Calculated properties

Formula	Space group	System	Theory	Remark	Result
one cobalt atom on free-standing monolayer 1H-MoTe2 with oxygen in place of one tellurium of the upper face	-	at the energy maximum along the penetration reaction coordinate	r²SCAN+rVV10	-	height above the sheet's mid-plane -2.09 Å; Bader charge of Co -0.03 e; Hirshfeld moment of Co 1.04 μB; net spin moment 1 μB; shortest Co-Mo distance 2.21 Å; shortest Co-Te distance 2.37 Å
amorphous In-Ga-Zn oxide (In:Ga:Zn = 2:3:1)	-	O atom (bonded to 1 In and 2 Ga; 3.91 Å from the defect) at interstitial H (charge -1; as H on metal; nearest metals Ga at 1.6 Å, In at 2.2 Å, Ga at 3.0 Å, Zn at 3.0 Å and Ga at 3.3 Å)	LAK on r²SCAN geometries	such values missed their lab check; a learned potential made the glass; usually not the lowest form at this charge; includes a lasting rearrangement of the glass	quadrupole coupling C_Q of ¹⁷O 4.37 MHz
gaseous Ru(allyl)(CO)3	-	name: (allyl)tricarbonylruthenium	ωB97X-D3(BJ)	-	Hirshfeld charge on the Ru atom 0.27 e; Hirshfeld charge on the allyl ligand -0.10 e; Hirshfeld charge on each carbonyl ligand -0.04 e; Hirshfeld spin population on the Ru atom 0.63; Hirshfeld spin population on the allyl ligand 0.11; Hirshfeld spin population on each carbonyl ligand 0.07
isolated neutral Ni–Lu atom pair	-	most stable electronic state found, E = 0 for the dissociated atoms	scalar-relativistic Hartree-Fock	not checked against measurements	interaction energy (0.3 Å apart) 10817.7 eV; interaction energy (0.35 Å apart) 7141.6 eV; interaction energy (0.4 Å apart) 4799.3 eV; interaction energy (0.45 Å apart) 3324.4 eV; interaction energy (0.5 Å apart) 2370.8 eV; interaction energy (0.6 Å apart) 1269.6 eV
gas-phase dissociative electron attachment e⁻ + AuMe(CNMe) → AuMe⁻ + CNMe	-	CNMe: methyl isocyanide	B2GP-PLYP-D3(BJ)//ωB97X-D3(BJ)	not checked against measurements	thermochemical threshold energy at 0 K 1.34 eV
Al(CH3CH(CH3)O)Cl adsorbed on Al-terminated γ-TiAl(110)	-	-	rev-vdW-DF2	-	shortest bond from adsorbate Al to surface Ti 2.62 Å; shortest bond from adsorbate Al to surface Al 2.75 Å; shortest bond from adsorbate O to surface Al 1.91 Å; C-C bond length within the adsorbate 1.52 Å; Al-O bond length within the adsorbate 1.85 Å; C-O bond length within the adsorbate 1.47 Å
restructured amorphous SiO2 surface bearing free OH groups following uptake of 0.7 HCl per nm²	-	removal of one surface atom as H2O(g), 1.45 nm^2 surface supercell	rev-vdW-DF2//r²SCAN+rVV10	not checked against measurements; a rebuilt layer, which a real surface needn't reach; an upper bound; one patch of a glass that a learned potential made	removal energy (at the easiest site found, with any ligands taken from the surface) 4.33 eV
cubic carbon	#227	90° Shockley partial dislocation, Burgers vector 1/6⟨112⟩, line along ⟨110⟩, glide plane (111), core structure: glide set, with the double-period reconstruction, dipole array with cores 12 Å apart	HSE06 on r²SCAN geometries	not checked against measurements	line energy (core, elastic and stacking fault parts) 2.030 eV/Å
B3-type AlN with cation-site occupancies of 4.17% Mg and 4.17% Zr	-	fully relaxed, single Al44Mg2Zr2N48 SQS	HSE06 on r²SCAN+rVV10 geometries	not checked against measurements	energy relative to the wurtzite phase 71.2 meV per formula unit
amorphous In-Ga-Zn-O (In:Ga:Zn = 3:1:1)	-	In atom (neighbours O at 2.08, 2.08, 2.12 and 2.14 Å; H at 1.82 Å; nearest metal Zn at 3.28 Å; 1.82 Å from the defect) at an O vacancy holding one H (charge +1; as H on metal; the missing O was bonded to 3 In; nearest metals In at 2.1 Å, In at 2.1 Å, In at 2.1 Å, Ga at 3.5 Å and In at 3.8 Å)	LAK ΔSCF on r²SCAN geometries	not checked against measurements; a learned potential made the glass; without the cell's charged background, about 0.2 eV higher per unit of positive charge	core-level In 3d binding-energy shift (relative to its element's mean in the defect-free film) 0.27 eV
polar orthorhombic (Pca21) HfO2 with Si on 6.25% of the cation sites, with the dopants filling adjacent cation planes in turn, normal to the polar phase's b axis	-	stress-free, Hf30Si2O64 cell	PBEsol	linear only in small fields	mean static permittivity (at fixed strain) 23.8; static permittivity along the long axis a (at fixed strain) 19.8; static permittivity along b (at fixed strain) 25.5; static permittivity along the polar axis c (at fixed strain) 26.1
amorphous In-Ga-Zn oxide (In:Ga:Zn = 5:1:3)	-	In atom (bonded to 6 O; 3.35 Å from the defect) at interstitial H (charge +1; as a hydroxyl; nearest metals In at 2.6 Å, Zn at 2.6 Å, In at 2.6 Å, In at 2.6 Å and In at 2.7 Å)	r2SCAN	such values missed their lab check, which had only other elements; a learned potential made the glass	quadrupole coupling C_Q of ¹¹⁵In 256 MHz; field-gradient asymmetry η 0.55
Si(001)-(2×1) surface terminated with hydrogen except at the reaction site	-	band of the bend of SiH bonded to Cl and two Si (the higher in wavenumber of 2 such; one mode per cell) at the reacting site before the step Cl* + H* → HCl(g) (with one atom from each of two neighbouring top atoms that aren't dimerised (SiH-Cl and GeH-H); each site atom also has an outer H), supercell cross-section 2.4 nm²	PBEsol	not checked against measurements; rough, from few k-points	infrared intensity (per cell, summed over both in-plane directions) 2.7 km/mol
clean amorphous Al2O3 surface	-	Cl atom (bonded to Al of the surface) of reacted TiCl4 (split into Cl3Ti (on Al and O) and Cl (on Al)), surface coverage 0.90 nm⁻²	r²SCAN ΔSCF on r²SCAN+rVV10 geometries	not checked against measurements; one small patch, and a learned potential made the glass; other products may be lower	core-level Cl 2p3/2 binding-energy shift (relative to Cl bonded to Ti in gaseous TiCl4) -1.78 eV; initial-state part of the Cl 2p3/2 shift (relative to Cl bonded to Ti in gaseous TiCl4) -1.23 eV; final-state (screening) part of the Cl 2p3/2 shift (relative to Cl bonded to Ti in gaseous TiCl4) -0.55 eV
a-In2O3 with interstitial O	-	at a site where it rests at charge 0 as a peroxide ion, with O bonded to In at 2.20 Å, In at 2.49 Å, In at 2.58 Å, In at 2.65 Å, and O bonded to In at 2.21 Å, In at 2.27 Å, In at 2.31 Å	r2SCAN	a learned potential made the glass; not checked against measurements, and a related check on crystals missed; one site in one model	transition level above valence band (0/-2) 0.99 eV
gaseous WCp2	-	name: bis(cyclopentadienyl)tungsten	ωB97M-V without VV10//ωB97X-D3(BJ)	not checked against measurements	mean static electronic polarizability 20.8 Å³